Computed values

half-Heusler LiMgAs
functional: HSE06
bulk modulus: 51 GPa